First-principles data

Si(100)-(2×1), with one H on each dimer atom, etch step (*Si)2(*SiH)SiBr + Br2(g) → (*Si)2SiBr2 + *SiHBr (Br2 breaking the Si-Si dimer bond), 1.18 nm² cell / transition-state theory on HSE06-D3(BJ)//r²SCAN+rVV10 with a ωB97M-V cluster correction (remark: r2SCAN+rVV10 missed its lab check on barriers; a lower path may exist; for an etchant aimed at that atom, though a free one may go elsewhere) / log₁₀[r(1 Torr, 25 °C)/s⁻¹] for reaction from the gas phase (r per free site) -7.0 / log₁₀[r(1 Torr, 250 °C)/s⁻¹] for reaction from the gas phase (r per free site) -3.1 / log₁₀[r(1 Torr, 600 °C)/s⁻¹] for reaction from the gas phase (r per free site) -0.9 / base-10 logarithm of the first-order rate constant in s⁻¹ for reaction of the adsorbed reactant at 25 °C -2.9 / base-10 logarithm of the first-order rate constant in s⁻¹ for reaction of the adsorbed reactant at 250 °C 3.7 / base-10 logarithm of the first-order rate constant in s⁻¹ for reaction of the adsorbed reactant at 600 °C 7.1
low-cristobalite SiO₂(101) carrying 4.9 single silanol (≡Si–OH) sites per nm², etch step (*NH)SiF(CH3)2 + HF(g) → *NH2 + SiF2(CH3)2(g) (HF breaking the last Si-N back bond), 1.63 nm² surface cell / transition-state theory on HSE06-D3(BJ)//r²SCAN+rVV10 with a ωB97M-V cluster correction (remark: r2SCAN+rVV10 missed its lab check on barriers) / log₁₀[r(1 Torr, 25 °C)/s⁻¹] for reaction from the gas phase (r per free site) -2.3 / log₁₀[r(1 Torr, 250 °C)/s⁻¹] for reaction from the gas phase (r per free site) -0.1 / log₁₀[r(1 Torr, 600 °C)/s⁻¹] for reaction from the gas phase (r per free site) 1.1 / base-10 logarithm of the first-order rate constant in s⁻¹ for reaction of the adsorbed reactant at 25 °C 2.6 / base-10 logarithm of the first-order rate constant in s⁻¹ for reaction of the adsorbed reactant at 250 °C 6.7 / base-10 logarithm of the first-order rate constant in s⁻¹ for reaction of the adsorbed reactant at 600 °C 8.8